Calculated properties

Crystal, Case, Method, Remark, Result
c-silicon, "As_Si–O_i pair, charge +1, Cs symmetry, local vibrational mode: the highest of 2, an asymmetric Si-O-Si stretch", RPBE at r2SCAN's lattice, -, "harmonic wavenumber (64-site cell, one k-point) 1076 cm-1"
hydroxylated α-Al2O3(0001) (15.3 bridging OH/nm²), "surface O atom (bonded to H and 2 Al, and to Zr of the adsorbate; donating 2 H bonds to O; level with the adsorbate-free surface's top heavy atom; one of 3 alike) beside intact adsorbed ZrCl4, coverage 0.73 per nm²", r2SCAN on r2SCAN+rVV10 geometries, -, "Bader charge of O (ground state) -1.48 e; Bader charge of O (with the core hole, counting its charge) -0.94 e; range of the initial-state O 1s shifts over the like atoms (highest less lowest) 0.29 eV"
polar orthorhombic zirconium oxide, Mo_Zr, DD-RSH-CAM, -, "distance from the Mo atom to its nearest neighbour, O (charge -1) 2.06 Å; displacement of the Mo atom from the lattice site (charge -1) 0.26 Å; distance from the Mo atom to its nearest neighbour, O (charge -2) 2.08 Å; displacement of the Mo atom from the lattice site (charge -2) 0.44 Å; distance from the Mo atom to its nearest neighbour, O (charge -4) 2.10 Å; displacement of the Mo atom from the lattice site (charge -4) 0.75 Å"
"a 4-atom Al cluster on Ru(0001), with a full layer of H in fcc hollows", "lowest form found, unreacted with the surface", RPBE, "the same calculation in r2SCAN+rVV10 missed its lab check; a larger cell may hold a lower, longer shape; rests on an intact structure that is metastable against reacting with the surface", binding energy per atom against isolated adatoms (positive if bound) 0.47 eV; energy to detach one atom as an isolated adatom 0.51 eV; energy per atom relative to the bulk metal 0.35 eV; binding energy per atom against free atoms (positive if bound) 2.80 eV; energy to split into adsorbed clusters of 2 and 2 atoms 0.50 eV